Computed values

| Crystal | System | Functional | Remark | Mo 3d5/2 core-electron binding energy (CEBE) from EF on a scale anchored to one measured line [eV] | Mo 3d5/2 CLS relative to the substrate component [eV] |
|---|---|---|---|---|---|
| clean Mo(110) | surface Mo atom (bonded to 10 Mo, and to Si of the adsorbate; level with the adsorbate-free surface's top heavy atom) beside reacted SiH2Cl2 (split into SiH2 (on Mo) and 2 × Cl (on Mo)), surface coverage 0.89 nm⁻² | RPBE ΔSCF on r2SCAN+rVV10 geometries | its lab check passed, but had no case like this; other products may be lower | 227.56 | -0.33 |